{"formula": "oxygen vacancy with incorporated sulfur near the interface of amorphous SiO₂ on amorphous InGaZnO₄, model 2", "case": "z = 6.6 Å into amorphous InGaZnO₄, with z = 0 at interface 1", "xc": "r2SCAN", "remark": "one site in one model; one charge is only metastable; the glass itself may hold the carrier; the same calculation in HSE06 missed its lab check", "trap energy ET − EV for the +1/0 transition, with respect to the a-InGaZnO₄ valence band [eV]": -0.01}